With Boltzmann equation in PET-MAD, on a structure that the potential relaxed and DFT didn't, we obtain for ordered SnTe0.875S0.125 (space group R3m, no. 160) (temperature: 300) an average κL at 300 K (MLIP, BTE) of 1.17 W/(m K), a highest principal lattice thermal conductivity at 300 K from the Peierls–Boltzmann equation with a machine-learned force field of 1.19 W/(m K), a κL along the lowest-κ direction at 300 K (MLIP, BTE) of 1.15 W/(m K), a κL,max/κL,min at 300 K (MLIP, BTE) of 1.03, a direction-averaged LTC in the isotopically pure limit at 300 K (MLP-based phonon BTE) of 1.18 W/(m K) and an avg. phonon linewidth/frequency (300 K, BTE, ML potential) of 3.79 %.
With Boltzmann equation in PET-MAD, on a structure that the potential relaxed and DFT didn't, we obtain for Hg2ZnTe3 (space group Cc) (temperature: 300) an average κL at 300 K (MLIP, BTE) of 1.07 W/(m K), a highest principal lattice thermal conductivity at 300 K from the Peierls–Boltzmann equation with a machine-learned force field of 1.25 W/(m K), a κL along the lowest-κ direction at 300 K (MLIP, BTE) of 0.81 W/(m K), a κL,max/κL,min at 300 K (MLIP, BTE) of 1.54, a direction-averaged LTC in the isotopically pure limit at 300 K (MLP-based phonon BTE) of 1.07 W/(m K) and an avg. phonon linewidth/frequency (300 K, BTE, ML potential) of 4.49 %.
Calculations on CdZn3S4 (space group I-42m) (temperature: 300) with Boltzmann equation in PET-MAD, on a structure that the potential relaxed and DFT didn't yield an average κL at 300 K (MLIP, BTE) of 12.14 W/(m K), a highest principal lattice thermal conductivity at 300 K from the Peierls–Boltzmann equation with a machine-learned force field of 12.72 W/(m K), a κL along the lowest-κ direction at 300 K (MLIP, BTE) of 10.97 W/(m K), a κL,max/κL,min at 300 K (MLIP, BTE) of 1.16, a direction-averaged LTC in the isotopically pure limit at 300 K (MLP-based phonon BTE) of 12.83 W/(m K) and an avg. phonon linewidth/frequency (300 K, BTE, ML potential) of 1.49 %.
Calculations on AlLu3O6 (space group R-3, no. 148) (temperature: 300, grain: 20) with Boltzmann equation in PET-MAD, on a structure that the potential relaxed and DFT didn't yield an average κL at 300 K (MLIP, BTE) of 9.59 W/(m K), a highest principal lattice thermal conductivity at 300 K from the Peierls–Boltzmann equation with a machine-learned force field of 9.97 W/(m K), a κL along the lowest-κ direction at 300 K (MLIP, BTE) of 8.85 W/(m K), a κL,max/κL,min at 300 K (MLIP, BTE) of 1.13, a direction-averaged LTC in the isotopically pure limit at 300 K (MLP-based phonon BTE) of 9.59 W/(m K) and an avg. phonon linewidth/frequency (300 K, BTE, ML potential) of 1.73 %.
Calculations on In7Te10 (space group R32, no. 155) (temperature: 300, grain: 50) with Boltzmann equation in PET-OMAD, on a structure that the potential relaxed and DFT didn't yield an average κL at 300 K (MLIP, BTE) of 0.40 W/(m K), a highest principal lattice thermal conductivity at 300 K from the Peierls–Boltzmann equation with a machine-learned force field of 0.52 W/(m K), a κL along the lowest-κ direction at 300 K (MLIP, BTE) of 0.34 W/(m K), a κL,max/κL,min at 300 K (MLIP, BTE) of 1.52, a direction-averaged LTC in the isotopically pure limit at 300 K (MLP-based phonon BTE) of 0.40 W/(m K) and an avg. phonon linewidth/frequency (300 K, BTE, ML potential) of 2.60 %.
With Boltzmann equation in PET-MAD, on a structure that the potential relaxed and DFT didn't, we obtain for MgCu2SiTe4 (space group I-42m, no. 121) (temperature: 300) an average κL at 300 K (MLIP, BTE) of 7.88 W/(m K), a highest principal lattice thermal conductivity at 300 K from the Peierls–Boltzmann equation with a machine-learned force field of 8.14 W/(m K), a κL along the lowest-κ direction at 300 K (MLIP, BTE) of 7.37 W/(m K), a κL,max/κL,min at 300 K (MLIP, BTE) of 1.10, a direction-averaged LTC in the isotopically pure limit at 300 K (MLP-based phonon BTE) of 8.07 W/(m K) and an avg. phonon linewidth/frequency (300 K, BTE, ML potential) of 1.10 %.
With Boltzmann equation in PET-OMAD, on a structure that the potential relaxed and DFT didn't, we obtain for Sn2Te3 (space group R-3m) (temperature: 300) (remark: without scattering by electrons; metallic, and in good metals electrons carry most of the heat; the lattice part leaves out scattering by electrons, so may be too high) an average κL at 300 K (MLIP, BTE) of 1.88 W/(m K), a highest principal lattice thermal conductivity at 300 K from the Peierls–Boltzmann equation with a machine-learned force field of 1.92 W/(m K), a κL along the lowest-κ direction at 300 K (MLIP, BTE) of 1.79 W/(m K), a κL,max/κL,min at 300 K (MLIP, BTE) of 1.07, a direction-averaged LTC in the isotopically pure limit at 300 K (MLP-based phonon BTE) of 1.90 W/(m K) and a BTE-calculated a-axis lattice thermal conductivity κL at T = 300 K using a machine learning potential (MLP) of 1.92 W/(m K).
With Boltzmann equation in PET-MAD, on a structure that the potential relaxed and DFT didn't, we obtain for Bi2CaTe4 (space group R-3m, no. 166) (temperature: 300) an average κL at 300 K (MLIP, BTE) of 1.85 W/(m K), a highest principal lattice thermal conductivity at 300 K from the Peierls–Boltzmann equation with a machine-learned force field of 2.45 W/(m K), a κL along the lowest-κ direction at 300 K (MLIP, BTE) of 0.64 W/(m K), a κL,max/κL,min at 300 K (MLIP, BTE) of 3.85, a direction-averaged LTC in the isotopically pure limit at 300 K (MLP-based phonon BTE) of 1.86 W/(m K) and an avg. phonon linewidth/frequency (300 K, BTE, ML potential) of 1.96 %.
With Boltzmann equation in PET-MAD, on a structure that the potential relaxed and DFT didn't, we obtain for pyrochlore Sn2Lu2O7 (temperature: 300) an average κL at 300 K (MLIP, BTE) of 3.25 W/(m K), a highest principal lattice thermal conductivity at 300 K from the Peierls–Boltzmann equation with a machine-learned force field of 3.25 W/(m K), a κL along the lowest-κ direction at 300 K (MLIP, BTE) of 3.25 W/(m K), a κL,max/κL,min at 300 K (MLIP, BTE) of 1.00, a direction-averaged LTC in the isotopically pure limit at 300 K (MLP-based phonon BTE) of 3.26 W/(m K) and an avg. phonon linewidth/frequency (300 K, BTE, ML potential) of 3.33 %.
With Boltzmann equation in PET-MAD, on a structure that the potential relaxed and DFT didn't, we obtain for Ca4As2O9 (space group P-3c1, no. 165) (temperature: 300) an average κL at 300 K (MLIP, BTE) of 1.94 W/(m K), a highest principal lattice thermal conductivity at 300 K from the Peierls–Boltzmann equation with a machine-learned force field of 2.27 W/(m K), a κL along the lowest-κ direction at 300 K (MLIP, BTE) of 1.78 W/(m K), a κL,max/κL,min at 300 K (MLIP, BTE) of 1.27, a direction-averaged LTC in the isotopically pure limit at 300 K (MLP-based phonon BTE) of 1.99 W/(m K) and an avg. phonon linewidth/frequency (300 K, BTE, ML potential) of 5.39 %.
With Boltzmann equation in PET-OMat, on a structure that the potential relaxed and DFT didn't, we obtain for Ga2CoS4 (space group I-4, no. 82) (temperature: 300, grain: 50) (remark: without scattering by spins) an average κL at 300 K (MLIP, BTE) of 12.34 W/(m K), a highest principal lattice thermal conductivity at 300 K from the Peierls–Boltzmann equation with a machine-learned force field of 14.58 W/(m K), a κL along the lowest-κ direction at 300 K (MLIP, BTE) of 11.22 W/(m K), a κL,max/κL,min at 300 K (MLIP, BTE) of 1.30, a direction-averaged LTC in the isotopically pure limit at 300 K (MLP-based phonon BTE) of 12.51 W/(m K) and a BTE-calculated a-axis lattice thermal conductivity κL at T = 300 K using a machine learning potential (MLP) of 11.22 W/(m K).
With Boltzmann equation in PET-MAD, on a structure that the potential relaxed and DFT didn't, we obtain for MgSe (space group Fm-3m, no. 225) (temperature: 300, grain: 20) an average κL at 300 K (MLIP, BTE) of 10.22 W/(m K), a highest principal lattice thermal conductivity at 300 K from the Peierls–Boltzmann equation with a machine-learned force field of 10.22 W/(m K), a κL along the lowest-κ direction at 300 K (MLIP, BTE) of 10.22 W/(m K), a κL,max/κL,min at 300 K (MLIP, BTE) of 1.00, a direction-averaged LTC in the isotopically pure limit at 300 K (MLP-based phonon BTE) of 10.51 W/(m K) and an avg. phonon linewidth/frequency (300 K, BTE, ML potential) of 3.28 %.